We ran r2SCAN+rVV10 on the CdBr2Cl3(01-1) surface (space group P-1, No. 2) and found that its ionization energy is 6.40 eV.